First-principles data

When the (10-10) surface of Ta3Se4 in P63/m is calculated with RPBE, the energy of adsorption of CO (GGA-RPBE) is -2.13 eV, the energy of adsorption of COOH (GGA-RPBE) is -2.18 eV and the RPBE adsorption energy difference (CO minus COOH) is 0.04 eV.